DFT results

HSE run on YAuSi (P63/mmc, no. 194), Va_Si×, 24-atom cell, from the pure elements (remark: doubtful: it includes the strain energy of another functional's geometry) finished: formation energy = 2.1 eV
r²SCAN run on Mo3Ir2Cu3 (R32), neutral Cu vacancy, 32-atom cell, from the pure elements finished: formation energy = 0.8 eV
GGA-PBEsol run on In4P2AsSb (P3m1), neutral Sb-on-In antisite (next to 1 As and 3 Sb), 32-atom cell, from the pure elements finished: formation energy = 1.2 eV
HSE run on Cd2Hg2SSe3 (Pm, no. 6), Va_Cd× (next to 1 S and 3 Se), 32-atom cell, from the pure elements (remark: doubtful: it includes the strain energy of another functional's geometry) finished: formation energy = 4.2 eV
r²SCAN run on In4GaAsSb4 (Imm2, no. 44), Va_Sb× (site 3 of 4), 30-atom cell, from the pure elements finished: formation energy = 2.5 eV
optB88-vdW run on KMgH9C2O10 (P-1, no. 2), Va_H× (site 1 of 5), 46-atom cell, from the pure elements finished: formation energy = 2.6 eV
PET-MAD-S 1.6 (machine-learned potential) run on CsCu4Se3 (P4/mmm, no. 123), Va_Se× (8-fold site), 32-atom cell, from the pure elements finished: formation energy = 1.5 eV
SevenNet-l3i5 (machine-learned potential) run on Mg2Cd4S3Se3 (P2/m), neutral Mg vacancy, 24-atom cell, from the pure elements finished: formation energy = 3.5 eV
GGA-PBEsol run on In2Al4P5Sb (P3m1, no. 156), Cu_i×, 36-atom cell, from the pure elements finished: formation energy = 1.4 eV
SOGGA run on In4Ga3Sb7 (Cm, no. 8), Sb_Ga× (site 1 of 3), 42-atom cell, from the pure elements (remark: doubtful: it includes the strain energy of another functional's geometry) finished: formation energy = 1.1 eV
r2SCAN+SOC run on RuNiCu8Al2 (P3m1, no. 156), Va_Al× (next to 8 Cu), 36-atom cell, from the pure elements (remark: doubtful) finished: formation energy = 1.5 eV
r2SCAN+SOC run on Hf2CSn (R-3m, no. 166), Hf_i×, 28-atom cell, from the pure elements (remark: doubtful: it includes the strain energy of another functional's geometry) finished: formation energy = 4.5 eV
HSE run on Au5InGe (P4/mmm, no. 123), B_i×, 28-atom cell, from the pure elements (remark: doubtful: it includes the strain energy of another functional's geometry) finished: formation energy = 2.2 eV
SOGGA run on In5GaP6 (C222, no. 21), Va_In× (site 3 of 3), 24-atom cell, from the pure elements (remark: doubtful: it includes the strain energy of another functional's geometry) finished: formation energy = 4.2 eV
r2SCAN+SOC run on AuAg3 (C2/m, no. 12), Va_Ag× (next to 9 Ag and 3 Au), 36-atom cell, Ag-rich (remark: doubtful: it includes the strain energy of another functional's geometry) finished: formation energy = 0.8 eV
r²SCAN run on Zr2Ir2NiCuAl2 (P-4m2, no. 115), Ni_Al×, 32-atom cell, from the pure elements finished: formation energy = 1.9 eV
r²SCAN run on MgRuNiGa (F-43m, no. 216), Mg_Ga×, 32-atom cell, from the pure elements (remark: doubtful) finished: formation energy = 1.1 eV
r²SCAN run on In3GaAl4P8 (Pm), neutral P vacancy (site 3 of 8), 32-atom cell, from the pure elements (remark: doubtful) finished: formation energy = 3.4 eV
rev-vdW-DF2 run on Sn2Ge6Se7Te (Pm), neutral Ge vacancy (site 3 of 6), 32-atom cell, from the pure elements (remark: doubtful: it includes the strain energy of another functional's geometry) finished: formation energy = 1.7 eV
r2SCAN+SOC run on MoSi3C4 (P1, no. 1), Va_C× (site 1 of 4), 32-atom cell, from the pure elements (remark: doubtful: it includes the strain energy of another functional's geometry) finished: formation energy = 3.2 eV
GGA-PBEsol run on SrCaGaSi (Amm2, no. 38), Si_Ga×, 28-atom cell, from the pure elements finished: formation energy = -0.1 eV
N12 run on 4H-SiC (P63mc), neutral Ag interstitial, 72-atom cell, from the pure elements (remark: doubtful: it includes the strain energy of another functional's geometry) finished: formation energy = 9.7 eV
DFT-LDA run on MgSc6HfO12 (C2), neutral Hf-on-Sc antisite (site 2 of 4), 40-atom cell, from the pure elements (remark: doubtful: it includes the strain energy of another functional's geometry) finished: formation energy = 1.4 eV
r²SCAN run on Sr2HfPtO6 (C2/m, no. 12), Pt_i×, 30-atom cell, from the pure elements (remark: doubtful) finished: formation energy = 5.8 eV
vdW-DF3-opt1 run on Pb7S2Se5 (C2/m, no. 12), Va_Se× (site 1 of 3), 42-atom cell, from the pure elements (remark: doubtful: it includes the strain energy of another functional's geometry) finished: formation energy = 2.3 eV
OFR2 run on Au5Ag3In6Sn2 (Pmm2), neutral Sn vacancy (next to 1 Ag and 6 Au), 32-atom cell, from the pure elements (remark: doubtful: it includes the strain energy of another functional's geometry) finished: formation energy = 1.1 eV
r2SCAN+D3(BJ) run on Ga6AlAs7 (Imm2, no. 44), Ga_As× (site 3 of 4), 28-atom cell, from the pure elements (remark: doubtful: it includes the strain energy of another functional's geometry) finished: formation energy = 2.4 eV
GGA-PBEsol run on Cd4Hg4S5Te3 (Pm, no. 6), Va_S× (site 4 of 5), 32-atom cell, from the pure elements finished: formation energy = 1.3 eV
rVV10 run on NbWS3Se (P3m1, no. 156), Va_S× (site 1 of 6), 48-atom cell, from the pure elements finished: formation energy = 3.6 eV
PET-OMat-S (machine-learned potential) run on YPd4P2 (P42/mnm), neutral P vacancy, 28-atom cell, from the pure elements finished: formation energy = 1.9 eV
r2SCAN+rVV10 run on manganese bromide (P63mc, no. 186), Va_Br× (site 2 of 2), 24-atom cell, Br-rich finished: formation energy = 4.0 eV
optB88-vdW run on Sc4S3 (Cmmm, no. 65), Va_S× (site 1 of 2), 28-atom cell, Sc-rich (remark: doubtful: it includes the strain energy of another functional's geometry) finished: formation energy = 0.9 eV